First-principles data

Calculations on a neutral Sn self-interstitial in tetragonal Sr2Au3Sn4Ge (space group P-4m2) (30-atom cell, from the pure elements) with SevenNet-0 (machine-learned potential) yield a ΔEf of 0.77 eV. With HSE06 hybrid DFT, we obtain for a neutral Ge-site vacancy (site 6 of 11) in trigonal Sn4Ge11Si (space group P3m1) (48-atom cell, from the pure elements) (remark: doubtful: it includes the strain energy of another functional's geometry) a ΔEf of 2.96 eV. With r2SCAN+rVV10, we obtain for a (10-10)-oriented surface of hexagonal NbPdSi (space group P-62m) (3.7 Å film) a surface energy per unit area of 2.40 J/m^2. Calculations on orthorhombic NiPd4Ag3 (space group Fmmm) with PBEsol+DMFT yield a largest screened d-shell local moment in the paramagnetic phase of 0.858 Bohr magnetons and a largest instantaneous d-electron local moment of 1.041 Bohr magnetons. With BLYP, we obtain for a (001)-oriented surface of cubic CuTeSe (space group P2_13) (12.6 Å film) an electron work function of 4.58 eV. Calculations on orthorhombic CsRbAs3 (space group Fmmm) with HSE06 hybrid DFT yield a computed band gap of 0.93 eV. Calculations on a neutral Pd-on-Ti antisite (next to 6 Al, 4 Pd and 4 Ti) in Ti3Pd2Al2 (space group R-3m) (28-atom cell) with DFT (PBEsol) yield a density of states within about 0.4 eV of the Fermi energy of 0.885 states/eV per atom, a degree of spin polarisation around EF of 4.53 %, a cell spin magnetic moment of 4.201 Bohr magnetons and a max. atomic spin moment ms of 0.854 Bohr magnetons. Calculations on Pt substituting for Sn in Ag2ZnSnS4 (space group I-42m) (1 in 4) with r2SCAN+rVV10 (remark: doubtful: it includes the strain energy of another functional's geometry) yield an energy of substitution of 2.44 eV. With RS-DDH, we obtain for monoclinic USeO5 (space group P2_1/m) a computed largest energy gap near the Fermi level of 4.524 eV and a computed ε(lowest unoccupied) − ε(highest occupied) of 4.524 eV. Calculations on substitutional I on the Br site in tetragonal YbOBr (space group P4/nmm) (1 in 8) with r2SCAN+D3(BJ) yield an energy of substitution of 0.59 eV. Calculations on tetragonal Cu2CrS4 (space group P-42m) with r2SCAN+rVV10 yield an average electron effective mass of 2.17 m_e. Calculations on tetragonal MgTi4Rh5 (space group P4/mmm) with r2SCAN meta-GGA yield a computed band gap of 0.00 eV. Calculations on a neutral Cd-site vacancy (site 3 of 3) in rhombohedral Cd3Zn4S4Se3 (space group R3m) (42-atom cell, from the pure elements) with r2SCAN meta-GGA yield a ΔEf of 3.98 eV. Calculations on cubic MnHg3Se4 (space group P-43m) with PBEsol+DMFT yield a largest screened d-shell local moment in the paramagnetic phase of 4.546 Bohr magnetons and a largest instantaneous d-electron local moment of 4.587 Bohr magnetons. Calculations on substitutional As on the P site in tetragonal Ta4CoP (space group P4/mcc) (1 in 4) with r2SCAN meta-GGA yield a cell parameter a of 6.133 Å, a c-axis lattice parameter of 4.982 Å, a mean distance between the dopant and its 10 nearest neighbours of 2.662 Å and an atomic volume change ΔΩ/Ω0 of 1.095 %. Calculations on tetragonal Ga2GeSe (space group I-42d) with HSE06 hybrid DFT yield an average electron effective mass of 0.06 m_e. Calculations on hexagonal SrPt3Ga2 (space group P6/mmm) with MS-PBEl yield a mean atomic volume of 18.2 Å³ per atom. With DFT (PBEsol), we obtain for a (11-20)-oriented surface of trigonal WMo2AlN4 (space group P3m1) (5.9 Å film) a CBM depth below vacuum of 3.91 eV. Calculations on a two-dimensional structure of Hf2ZrTiSe8 with DFT (PBEsol) yield an IP of 5.32 eV. Calculations on a sheet of SbSe2 (space group P-3m1) (2 layers) with r2SCAN+D3(BJ) yield an electron work function of 5.40 eV. Calculations on a neutral Ga-on-Mg antisite (site 2 of 7) in Mg14GaSn (space group Amm2) (32-atom cell) with EV93 yield a density of states within about 0.4 eV of the Fermi energy of 0.398 states/eV per atom. Calculations on a neutral Hf-site vacancy in tetragonal HfTiNi2Cu2Ga2 (space group P-4m2) (32-atom cell) with SG4 yield a density of states within about 0.4 eV of the Fermi energy of 0.522 states/eV per atom. With TASK, we obtain for cubic RaPo (space group Fm-3m) a mh* (harmonic average over directions) of 0.456 m_e. With BEEF-vdW, we obtain for substitutional Cd on the Co site in CaF2-type CoSi2 (1 in 16) an energy of substitution of 3.99 eV.